Computed values

Compound	Symmetry	Case	Theory	Remark	Result
AuCu3-type In3Sc	Pm-3m	-	PBE	-	DOS near EF (about ±0.2 eV) 0.520 states/eV per atom; polycrystalline shear modulus in the Voigt-Reuss-Hill approximation 21.08 GPa; modulus of elasticity (Hill average) 56.18 GPa; elastic constant C11 86.27 GPa; elastic constant C12 40.63 GPa; elastic constant C44 20.00 GPa
IrO2	P42/mnm	+2% biaxial strain in the (110) plane	PBEsol	-	DOS near EF (about ±0.2 eV) 0.506 states/eV per atom; strain energy per atom 18.21 meV per atom; average in-plane stress (tensile positive) 13.50 GPa
Si9C	Cm	-	PBEsol	-	DOS near EF (about ±0.2 eV) 0.056 states/eV per atom
CrWP2I2	P-6m2	lattice fixed to that of WMoP2I2	PBE	doubtful	DOS near EF (about ±0.2 eV) 0.729 states/eV per atom
PtPdSi	I-4m2	-	optB88-vdW	-	DOS near EF (about ±0.2 eV) 0.421 states/eV per atom; ⟨vF⟩ 7.096 10⁵ m/s
AuPd	R-3m	under biaxial strain of +2.25% in the (10-10) plane	PBEsol	-	DOS near EF (about ±0.2 eV) 0.651 states/eV per atom; ⟨vF⟩ 5.178 10⁵ m/s; strain energy per atom 11.20 meV per atom; average in-plane stress (tensile positive) 4.886 GPa
TaNbAsBi	Imm2	-	MS2	-	DOS near EF (about ±0.2 eV) 0.286 states/eV per atom; ⟨vF⟩ 3.955 10⁵ m/s
VOBr (vanadium(III) oxybromide)	-	sheet, +2% in-plane biaxial strain	revPBE	-	DOS near EF (about ±0.2 eV) 0.820 states/eV per atom; spin polarisation in the vicinity of the Fermi level 100 %; maximum site-projected spin moment 1.966 Bohr magnetons; strain energy per atom 5.826 meV per atom; average in-plane stress (tensile positive) 1.918 N/m
Mo2NbTaP4	Amm2	under biaxial strain of +3% in the (001) plane	AM05	-	DOS near EF (about ±0.2 eV) 0.507 states/eV per atom
ZrTe2	-	sheet, on the lattice of TiTe2	PBE+SOC	-	DOS near EF (about ±0.2 eV) 0.414 states/eV per atom
FeCo3	Pm-3m	-	revPBE	-	DOS near EF (about ±0.2 eV) 1.008 states/eV per atom; spin polarisation in the vicinity of the Fermi level -68.70 %; maximum site-projected spin moment 2.602 Bohr magnetons
GaNaSe2	P-6m2	lattice fixed to that of InGaSe2	PBE+D3(BJ)	-	DOS near EF (about ±0.2 eV) 0.583 states/eV per atom
MnNiAlSn	F-43m	-	PBE	-	DOS near EF (about ±0.2 eV) 0.684 states/eV per atom; ⟨vF⟩ 3.044 10⁵ m/s; spin polarisation in the vicinity of the Fermi level -58.29 %; maximum site-projected spin moment 3.246 Bohr magnetons
InNiLi2	F-43m	under biaxial strain of +2.4% in the (111) plane	r2SCAN	-	DOS near EF (about ±0.2 eV) 0.453 states/eV per atom; ⟨vF⟩ 6.975 10⁵ m/s
cubic VBaO3	-	-	PBE	-	DOS near EF (about ±0.2 eV) 0.349 states/eV per atom; spin polarisation in the vicinity of the Fermi level 12.96 %; polycrystalline shear modulus in the Voigt-Reuss-Hill approximation 102.6 GPa; modulus of elasticity (Hill average) 250.3 GPa; elastic constant C11 247.3 GPa; elastic constant C12 99.54 GPa
NbTiHf2N4	Pmmm	under biaxial strain of +2% in the (100) plane	PBEsol	-	DOS near EF (about ±0.2 eV) 0.400 states/eV per atom; strain energy per atom 14.10 meV per atom; average in-plane stress (tensile positive) 10.62 GPa